At the r2SCAN+rVV10 level, tetragonal CuGaTe₂ (P4̄m2) shows a ρ of 5.99 g/cm^3, a formation energy with respect to competing phases of 8 meV/atom and an atomization energy per atom of 3.35 eV per atom. When CuGaTe2 (I-42d) is measured, the cohesive energy is 3.239 eV per atom (heat of atomization). When CuGaTe2 (chalcopyrite, I-42d) is measured, the density is 5.99 g/cm³.
At the r2SCAN+rVV10 level, hexagonal LiBeN (P6₃/mmc) shows a ρ of 2.17 g/cm^3 and an atomization energy per atom of 4.42 eV per atom.
According to PBEsol, rhombohedral Na₃AlH₆ (R3̄) has a ρ of 1.50 g/cm^3. As measured, Na3AlH6 (P21/c) has a density of 1.45 g/cm³.
According to r2SCAN+rVV10, Pt2HgTe (P-6m2) has a ρ of 14.54 g/cm^3, a formation energy with respect to competing phases of 92 meV/atom, an atomization energy per atom of 4.01 eV per atom and a total density of states (TDOS) at EF of 0.53 per eV per atom.
According to r2SCAN, rhombohedral Y₂PS (R3̄m) has a ρ of 4.53 g/cm^3, a formation energy with respect to competing phases of -5 meV/atom, an atomization energy per atom of 5.79 eV per atom and a total density of states (TDOS) at EF of 0.31 per eV per atom.
At the r2SCAN level, tetragonal NaLiI₂ (I4̄2d) shows a ρ of 3.08 g/cm^3, a formation energy with respect to competing phases of 45 meV/atom and an atomization energy per atom of 2.68 eV per atom.
According to PBEsol, hexagonal LuRh₃B₂ (P6/mmm) has a ρ of 11.04 g/cm^3 and a total density of states (TDOS) at EF of 0.35 per eV per atom.
According to optB86b-vdW, monoclinic Al₂Te₅ (C2/m) has a ρ of 5.12 g/cm^3 and a formation energy with respect to competing phases of -12 meV/atom.
At the r2SCAN level, trigonal ZnBN (P3̄m1) shows a ρ of 4.40 g/cm^3, a formation energy with respect to competing phases of 23 meV/atom, an atomization energy per atom of 5.05 eV per atom and a total density of states (TDOS) at EF of 0.06 per eV per atom.
At the r2SCAN+rVV10 level, trigonal NaSc(SO₄)₂ (P3) shows a ρ of 2.47 g/cm^3 and an atomization energy per atom of 5.03 eV per atom.
According to r2SCAN, hexagonal Ta₂MoS₆ (P6̄2m) has a ρ of 5.49 g/cm^3, a formation energy with respect to competing phases of 29 meV/atom, an atomization energy per atom of 5.46 eV per atom and a total density of states (TDOS) at EF of 0.56 per eV per atom.
At the r2SCAN level, K2PdP2 (Cmcm) shows a ρ of 2.98 g/cm^3 and an atomization energy per atom of 3.15 eV per atom. Experimentally, K2PdP2 (Cmcm) has a density of 3.142 g/cm³ (K2PdAs2 type, X-ray).
At the r2SCAN level, Zr4Te3S (P-6m2) shows a ρ of 7.18 g/cm^3, a formation energy with respect to competing phases of 50 meV/atom, an atomization energy per atom of 5.26 eV per atom and a total density of states (TDOS) at EF of 0.14 per eV per atom.
According to r2SCAN, NaIn(SeO3)2 (Pnma) has a ρ of 4.47 g/cm^3, a formation energy with respect to competing phases of -37 meV/atom and an atomization energy per atom of 3.90 eV per atom.
At the r2SCAN+rVV10 level, tetragonal BaSrBi (I4/mmm) shows a ρ of 5.72 g/cm^3, a formation energy with respect to competing phases of -13 meV/atom, an atomization energy per atom of 3.26 eV per atom and a total density of states (TDOS) at EF of 0.21 per eV per atom.
According to r2SCAN+D4, orthorhombic RhTeCl (Pmmn) has a ρ of 6.29 g/cm^3, a formation energy with respect to competing phases of 57 meV/atom and a total density of states (TDOS) at EF of 0.20 per eV per atom.
At the PBE level, cubic RaBa (Pm3̄m) shows a ρ of 4.52 g/cm^3, an atomization energy per atom of 1.60 eV per atom and a total density of states (TDOS) at EF of 1.16 per eV per atom.
According to r2SCAN+D4, rhombohedral Ac₂CCl₂ (R3̄m) has a ρ of 6.23 g/cm^3 and a formation energy with respect to competing phases of 158 meV/atom.
At the r2SCAN+rVV10 level, monoclinic CsAsO₂ (P2₁) shows a ρ of 4.28 g/cm^3, a formation energy with respect to competing phases of 8 meV/atom and an atomization energy per atom of 4.05 eV per atom.
According to r2SCAN, hexagonal Hg₅Al (P6₃/mmc) has a ρ of 11.61 g/cm^3, an atomization energy per atom of 0.90 eV per atom and a total density of states (TDOS) at EF of 0.429 per eV per atom.
According to r2SCAN, orthorhombic Mn₂FeB₄ (Immm) has a ρ of 6.05 g/cm^3, a formation energy with respect to competing phases of 89 meV/atom, an atomization energy per atom of 5.40 eV per atom and a total density of states (TDOS) at EF of 0.34 per eV per atom.
According to r2SCAN, Sr2PbMoO6 (Cmc21) has a ρ of 5.13 g/cm^3, a formation energy with respect to competing phases of 73 meV/atom and an atomization energy per atom of 5.35 eV per atom.
At the r2SCAN+rVV10 level, tetragonal Pb₂ZrS₄ (I4/mmm) shows a ρ of 5.86 g/cm^3, a formation energy with respect to competing phases of 200 meV/atom and an atomization energy per atom of 4.47 eV per atom.
According to PBEsol, hexagonal KC₈ (P6/mmm) has a ρ of 2.01 g/cm^3 and a total density of states (TDOS) at EF of 0.25 per eV per atom.